La2Ag5Al (R-3m) | PET-OMat-S (machine-learned potential) | energy of formation -0.23 eV per atom
Zn4HfSiO8 (I-4) | PBEsol | density 5.701 g/cm³ | mean distance to the nearest neighbour 1.833 Å | lattice constant a 7.154 Å | lattice constant c 6.784 Å | mean distance from the Hf site to its 4 nearest neighbours 1.933 Å